We ran HISS on O_C associated with H near the interface of SiO2 on 4H-SiC(11-20) (2.5 Å deep in the 4H-SiC, measured from interface 1) (remark: one site in one model; includes a wider rearrangement of the stack; not checked against measurements) and found that its H binding energy at fixed charge state q = +2 (free-atom reference, positive = bound) is 3.21 eV and its H binding energy E_b (vs. free atom, positive = bound, E_F at the 4H-SiC VBM) is 3.21 eV.

We ran DFT-r2SCAN on S on N's site with added H near the interface of Al2O3 on GaN(0001) (in the GaN, 4.1 Å away from interface 1 with Al2O3, gallium face (0001)) (remark: one site in one model; its depth differs with its charge; not checked against measurements) and found that its binding energy (BE) relative to gas-phase atomic H (E_F − E_VBM = 0 in GaN, positive means bound) is 3.02 eV and its binding energy relative to an isolated H atom with the Fermi level at midgap of GaN (positive = bound) is 1.84 eV.

When nitrogen on the oxygen site with added hydrogen near the interface of a-Al2O3 on a-InGa3Zn2O8 (in the amorphous InGa3Zn2O8, 0.2 Å away from interface 1) is calculated with HISS (remark: one site in one model; not checked against measurements), the H binding energy at fixed charge state q = 0 (free-atom reference, positive = bound) is 4.57 eV and the detachment energy of hydrogen as a free atom when the Fermi level lies at the conduction band edge of amorphous InGa3Zn2O8 is 3.94 eV.